Calculated properties

With HSE06 on r2SCAN geometries, we obtain for an O atom (bonded to 2 In, 1 Ga and 1 Zn; 3.91 Å from the defect) at interstitial H (charge -1; as a hydroxyl; nearest metals Ga at 2.5 Å, In at 2.6 Å, Zn at 2.8 Å, Zn at 2.9 Å and In at 3.1 Å) in amorphous InGaZnO4 (remark: such values missed their lab check; a learned potential made the glass; it may ionize in a larger cell; metals trap two of the electrons, and in HSE06 such forms are almost never as stable as charge +1) a ¹⁷O QCC (C_Q) of 2.78 MHz.